YSc4InN6 (C2/m, monoclinic), +2.4% biaxial strain in the (001) plane; PBEsol; hole mass (harmonic mean over directions) 0.462 m_e; energy relative to the unstrained cell 17.63 meV/atom; mean in-plane stress, positive in tension 9.664 GPa
K5AuAs2 (P6_3/mmc, hexagonal), -0.8% biaxial strain in the (10-10) plane; PBEsol (remark: doubtful); hole mass (harmonic mean over directions) 2.343 m_e
ordered Sn0.25Si0.75C (Cm, monoclinic); PBEsol; hole mass (harmonic mean over directions) 0.668 m_e
Ge2SSe (P21/m), -1.5% uniaxial strain along [010]; rev-vdW-DF2 (remark: doubtful); hole mass (harmonic mean over directions) 0.490 m_e
CuGaI4 (I-4, tetragonal), +2.25% biaxial strain in the (001) plane, other dimensions held; GLLB-SC; hole mass (harmonic mean over directions) 0.726 m_e
SnSi6C7 (R3m), +3% biaxial strain in the (0001) plane; PBEsol; hole mass (harmonic mean over directions) 0.640 m_e; energy relative to the unstrained cell 30.54 meV/atom; mean in-plane stress, positive in tension 13.94 GPa
double perovskite Na2LiAlH6, +1% uniaxial strain along [110]; PBEsol (remark: doubtful); hole mass (harmonic mean over directions) 0.600 m_e
Ca3P4 (Fdd2, orthorhombic); PBEsol; hole mass (harmonic mean over directions) 1.149 m_e
BaSrZn2O2S2 (Amm2, orthorhombic), -1.5% biaxial strain in the (001) plane; PBEsol; hole mass (harmonic mean over directions) 0.632 m_e; energy relative to the unstrained cell 3.509 meV/atom; mean in-plane stress, positive in tension -2.114 GPa
Ga2Al2GeO8 (C2/m, monoclinic), -0.5% uniaxial strain along [010]; r2SCAN+rVV10; hole mass (harmonic mean over directions) 2.914 m_e
LuYO3 (P3m1, trigonal), on the lattice of LaYO3; PBEsol; hole mass (harmonic mean over directions) 0.890 m_e
VCoSi (F-43m, cubic), -3% biaxial strain in the (001) plane; r2SCAN; hole mass (harmonic mean over directions) 0.650 m_e
CaHfMoO6 (P312, trigonal); r2SCAN; hole mass (harmonic mean over directions) 4.694 m_e
TiSiO4 (F-43m); r2SCAN (remark: doubtful); hole mass (harmonic mean over directions) 1.661 m_e
cubic BaTiO3 (Pm-3m, cubic), +1% uniaxial strain along [110]; GLLB-SC (remark: doubtful); hole mass (harmonic mean over directions) 1.347 m_e
Sn2Ge3SiN8 (Cm, monoclinic); PBEsol; hole mass (harmonic mean over directions) 0.843 m_e
P2Se5 (Fdd2); PBE; hole mass (harmonic mean over directions) 0.917 m_e
ordered Ge0.125Si0.875 (R3m, rhombohedral), +3% uniaxial strain along [0001]; GFN1-xTB (tight binding) (remark: doubtful: the gap is so narrow that the bands may be inverted); hole mass (harmonic mean over directions) 0.298 m_e
CdZnGe4O10 (Amm2, orthorhombic); r2SCAN (remark: doubtful); hole mass (harmonic mean over directions) 1.306 m_e
HfGeO4 (I4_1/a, tetragonal); LAK (remark: doubtful); hole mass (harmonic mean over directions) 1.527 m_e
Hf3SSe5 (R3, rhombohedral), +0.5% biaxial strain in the (0001) plane; r2SCAN+D3(BJ) (remark: doubtful); hole mass (harmonic mean over directions) 0.606 m_e
TiCl4 (P2/c, monoclinic); PBE+D3(BJ) (remark: doubtful); hole mass (harmonic mean over directions) 1.289 m_e
InGa2AlO6 (Cm, monoclinic), +2% uniaxial strain along [001]; PBE; hole mass (harmonic mean over directions) 2.992 m_e; energy relative to the unstrained cell 2.830 meV/atom; uniaxial stress, positive in tension 4.077 GPa
KBaZrNbO6 (F-43m, cubic), -0.8% biaxial strain in the (001) plane; LDA; hole mass (harmonic mean over directions) 1.297 m_e; energy relative to the unstrained cell 2.450 meV/atom; mean in-plane stress, positive in tension -3.689 GPa
ordered Li0.8Na0.2F (I4/mmm, tetragonal); PBE+D4 (remark: doubtful); hole mass (harmonic mean over directions) 2.342 m_e
scheelite-type NaO4I (I41/a), +3% biaxial strain in the (001) plane; LDA (remark: doubtful); hole mass (harmonic mean over directions) 3.870 m_e
2H-SnS2, +1.6% biaxial strain in the (0001) plane; LDA; hole mass (harmonic mean over directions) 0.368 m_e; energy relative to the unstrained cell 4.477 meV/atom; mean in-plane stress, positive in tension 2.058 GPa
ordered MoS0.5Se1.5 (P3m1, trigonal), -1% biaxial strain in the (0001) plane; GFN1-xTB (tight binding) (remark: doubtful: it relaxed to a cell whose proportions differ from the given one's by over 8%); hole mass (harmonic mean over directions) 1.273 m_e; energy relative to the unstrained cell 2.115 meV/atom; mean in-plane stress, positive in tension -1.713 GPa
InS (P6_3/mmc, hexagonal), on the lattice of InSe; LDA; hole mass (harmonic mean over directions) 0.159 m_e; shear modulus (Hill average) 8.72 GPa; Young's modulus (Hill average) 20.15 GPa; elastic constant C11 58.98 GPa; elastic constant C12 13.07 GPa
rutile MgF2, -0.8% uniaxial strain along [110]; r2SCAN; hole mass (harmonic mean over directions) 3.075 m_e
BaCaTi2O6 (Pm, monoclinic); PW91; hole mass (harmonic mean over directions) 1.256 m_e
NbOCl3 (P-42_1m, tetragonal); rev-vdW-DF2 (remark: doubtful); hole mass (harmonic mean over directions) 2.245 m_e